Simulation summary

formula	symmetry	functional	result
triclinic C<sub>8</sub>H<sub>12</sub>CuN<sub>6</sub>O<sub>6</sub>	P-1	r2SCAN+rVV10	E<sub>hull</sub> 362 meV per atom; energy of cohesion 4.50 eV atom⁻¹; mass density 1.85 g/cm3
Li3CeTe3	R-3	r2SCAN+rVV10	E<sub>hull</sub> 26 meV per atom; energy of cohesion 3.74 eV atom⁻¹; mass density 4.45 g/cm3; ΔE<sub>f</sub> with SOC -1.345 eV atom⁻¹